Calculations on NaRuS2 (space group P-3m1) with PET-OMat-S (machine-learned potential) yield a lowest optical phonon at the zone centre (negative if imaginary) of 117.6 cm⁻¹.

Calculations on CsCdIrCl6 (space group P312) with SevenNet-l3i5+D3(BJ) (machine-learned potential) yield a lowest optical phonon at the zone centre (negative if imaginary) of 12.96 cm⁻¹.

With SevenNet-0+D3(BJ) (machine-learned potential), we obtain for CFN (space group I4mm) a lowest optical phonon at the zone centre (negative if imaginary) of 187.6 cm⁻¹.

Calculations on ZrCu4Zn (space group F-43m) with HSE06 yield a lowest optical phonon at the zone centre (negative if imaginary) of 97.83 cm⁻¹.

With optB88-vdW, we obtain for AgCuCoSn (space group Pmmm) (+3% [010]/[100] shear strain) a lowest optical phonon at the zone centre (negative if imaginary) of 57.03 cm⁻¹.

With PBEsol, we obtain for CaAl2S4 (space group I4/m) a lowest optical phonon at the zone centre (negative if imaginary) of -82.89 cm⁻¹.

With PET-OMat-S (machine-learned potential), we obtain for Sc6MgZnN2 (space group R32) (remark: doubtful) a lowest optical phonon at the zone centre (negative if imaginary) of 20.49 cm⁻¹.

With vdW-DF-C09, we obtain for C2H3P (space group Cmc21) (under 1.5 GPa pressure) a lowest optical phonon at the zone centre (negative if imaginary) of 95.57 cm⁻¹.

Calculations on HgCu5 (space group P-62m) with BLYP yield a lowest optical phonon at the zone centre (negative if imaginary) of 92.31 cm⁻¹.

With PET-MAD-S 1.6 (machine-learned potential), we obtain for LaAgSbF (space group P4/nmm) a lowest optical phonon at the zone centre (negative if imaginary) of 58.56 cm⁻¹.

With HSE06, we obtain for Nb5Au3 (space group P4/mmm) a lowest optical phonon at the zone centre (negative if imaginary) of 39.96 cm⁻¹.

With MACE-MPA-0 (machine-learned potential), we obtain for RuPtRhAl (space group F-43m) a lowest optical phonon at the zone centre (negative if imaginary) of 117.3 cm⁻¹.

Calculations on ScCu3P2 (space group P-3m1) with HSE06 yield a lowest optical phonon at the zone centre (negative if imaginary) of 65.37 cm⁻¹.

With PBEsol, we obtain for MgNi2 (space group Pnma) a lowest optical phonon at the zone centre (negative if imaginary) of 80.91 cm⁻¹.

With MACE-MPA-0 (machine-learned potential), we obtain for ScWCo (space group Imma) a lowest optical phonon at the zone centre (negative if imaginary) of 66.64 cm⁻¹.

Calculations on Pd7Al (space group I4/mmm) with GFN1-xTB (tight binding) yield a lowest optical phonon at the zone centre (negative if imaginary) of 75.41 cm⁻¹.

With PET-OMat-S (machine-learned potential), we obtain for Ge7Si2C (space group R3m) a lowest optical phonon at the zone centre (negative if imaginary) of 48.57 cm⁻¹.

With MACE-MPA-0 (machine-learned potential), we obtain for RbK4AuAs2 (space group R-3m) a lowest optical phonon at the zone centre (negative if imaginary) of 41.59 cm⁻¹.

With rVV10, we obtain for Sn4H6Cl10Ge4 (space group P-1) a lowest optical phonon at the zone centre (negative if imaginary) of 26.29 cm⁻¹.

With SevenNet-0 (machine-learned potential), we obtain for NbMnAs (space group P-62m) (remark: not the ground state) a lowest optical phonon at the zone centre (negative if imaginary) of 83.89 cm⁻¹.

With PET-OMAD-S+D3(BJ) (machine-learned potential), we obtain for CF4 (space group C2/c) (under 4 GPa pressure) a lowest optical phonon at the zone centre (negative if imaginary) of 69.82 cm⁻¹.

Calculations on ZrWO4 (space group I41/amd) with PBEsol yield a lowest optical phonon at the zone centre (negative if imaginary) of -87.98 cm⁻¹.

Calculations on Cd3Hg5S4Se4 (space group P3m1) with Stillinger-Weber (force field) yield a lowest optical phonon at the zone centre (negative if imaginary) of 21.39 cm⁻¹.

With SevenNet-l3i5 (machine-learned potential), we obtain for YTaO4 (space group Cmc21) a lowest optical phonon at the zone centre (negative if imaginary) of 66.53 cm⁻¹.